* CsLiP₂O₆ (Fdd2): r2SCAN meta-GGA nearest neighbours (P–O) 1.48 Å, nearest neighbours (Li–O) 1.89 Å, nearest neighbours (Cs–O) 2.97 Å
* MnHfTe₄ (P2/m): r2SCAN+rVV10 nearest neighbours (Mn–Te) 2.74 Å, nearest neighbours (Hf–Te) 2.84 Å
* Rb₂Cu₃MgF₁₂ (R-3m): r2SCAN meta-GGA nearest neighbours (Cu–F) 1.87 Å, nearest neighbours (Mg–F) 1.97 Å, nearest neighbours (Rb–F) 3.03 Å
* Mg₃Ir₃Zn₂B (P-62m): r2SCAN meta-GGA nearest neighbours (Ir–B) 2.25 Å, nearest neighbours (Mg–Zn) 2.62 Å
* TaS₂Br₂ (P-1): r2SCAN+rVV10 nearest neighbours (S–S) 2.03 Å, nearest neighbours (Ta–S) 2.47 Å, nearest neighbours (Ta–Br) 2.72 Å
* KCoB₄O₆F₃ (P2₁/c): r2SCAN+U nearest neighbours (B–O) 1.37 Å, nearest neighbours (B–F) 1.44 Å, nearest neighbours (Co–O) 2.08 Å, nearest neighbours (K–F) 2.72 Å
* CaMn5I12 (C2/m): r2SCAN+U+rVV10 nearest neighbours (Mn–I) 2.92 Å, nearest neighbours (Ca–I) 3.08 Å
* C₉H₈S₃ (P2₁2₁2₁): r2SCAN+rVV10 nearest neighbours (C–H) 1.08 Å, nearest neighbours (C–C) 1.39 Å, nearest neighbours (C–S) 1.65 Å
* anatase HfO2 (I41/amd): r2SCAN meta-GGA nearest neighbours (Hf–O) 2.06 Å
* MgAuAs (P6₃mc): r2SCAN meta-GGA nearest neighbours (Au–As) 2.59 Å, nearest neighbours (Mg–As) 2.61 Å
* Y₂Fe₅C₄ (Fmmm): r2SCAN meta-GGA nearest neighbours (Fe–C) 1.94 Å, nearest neighbours (Y–C) 2.64 Å
* Na₂BaMg(PO₄)₂ (P-3m1): r2SCAN meta-GGA nearest neighbours (P–O) 1.53 Å, nearest neighbours (Mg–O) 2.06 Å, nearest neighbours (Na–O) 2.38 Å, nearest neighbours (Ba–O) 2.76 Å